rSCAN run on Ge₂Si₂TaW (C2) finished: density of states within about 0.2 eV of the Fermi level = 0.356 states/eV per atom
PW91 run on CeOTe, sheet (remark: doubtful) finished: density of states within about 0.2 eV of the Fermi level = 0.839 states/eV per atom
LDA run on CsCl-type RuSc, +3% biaxial strain in the (111) plane, other dimensions held finished: density of states within about 0.2 eV of the Fermi level = 0.983 states/eV per atom, mean Fermi velocity = 4.929 10⁵ m/s, energy relative to the unstrained cell = 31.98 meV/atom, mean in-plane stress, positive in tension = 9.688 GPa
GGA-PBEsol run on Co₄MoNb (F-43m), +2% uniaxial strain along [111] finished: density of states within about 0.2 eV of the Fermi level = 1.779 states/eV per atom, energy relative to the unstrained cell = 4.661 meV/atom, uniaxial stress, positive in tension = 6.643 GPa
revPBE run on ordered Sn₀.₃Ge₀.₃Si₀.₄ (Imm2) finished: density of states within about 0.2 eV of the Fermi level = 0.080 states/eV per atom
GGA-PBE run on MoN₄Zr₃ (Cmmm), on the lattice of Ti3MoN4 finished: density of states within about 0.2 eV of the Fermi level = 0.269 states/eV per atom
GGA-PBE run on MoO₆Re (P4mm) finished: density of states within about 0.2 eV of the Fermi level = 0.170 states/eV per atom
GGA-PBEsol run on L12 Fe3Ga (Pm-3m) finished: density of states within about 0.2 eV of the Fermi level = 0.517 states/eV per atom, mean Fermi velocity = 2.614 10⁵ m/s, spin polarisation near the Fermi level = -10.69 %, shear modulus (Hill average) = 65.79 GPa, Young's modulus (Hill average) = 176.9 GPa, elastic constant C11 = 217.1 GPa
GGA-PBE run on BiLi₂ (Fd-3m) finished: density of states within about 0.2 eV of the Fermi level = 0.523 states/eV per atom
GGA-PBEsol run on Co₂Ge₂PdRu (P-6m2), at 10 GPa finished: density of states within about 0.2 eV of the Fermi level = 1.065 states/eV per atom, spin polarisation near the Fermi level = -29.44 %, largest spin moment on one atom = 0.630 μB
GGA-PBEsol run on RuCoAl2 (P4/mmm), +1% uniaxial strain along [110] finished: density of states within about 0.2 eV of the Fermi level = 0.605 states/eV per atom, mean Fermi velocity = 3.990 10⁵ m/s, energy relative to the unstrained cell = 0.910 meV/atom, uniaxial stress, positive in tension = 2.455 GPa
GGA-PBE run on PbP (Fm-3m), at 4 GPa finished: density of states within about 0.2 eV of the Fermi level = 0.351 states/eV per atom, mean Fermi velocity = 13.27 10⁵ m/s
GGA-PBE run on CuS (P42/mmc) finished: density of states within about 0.2 eV of the Fermi level = 0.388 states/eV per atom, mean Fermi velocity = 6.265 10⁵ m/s
r²SCAN run on Ge₂SiTa (P-4m2) finished: density of states within about 0.2 eV of the Fermi level = 0.742 states/eV per atom, mean Fermi velocity = 3.447 10⁵ m/s
GGA-PBEsol run on Se₄TaV (P-6m2), +1.6% biaxial strain in the (0001) plane, other dimensions held finished: density of states within about 0.2 eV of the Fermi level = 0.629 states/eV per atom, spin polarisation near the Fermi level = -23.14 %, largest spin moment on one atom = 1.151 μB
SCAN run on ordered Sn₀.₁₂₅Si₀.₈₇₅ (P3m1) finished: density of states within about 0.2 eV of the Fermi level = 0.074 states/eV per atom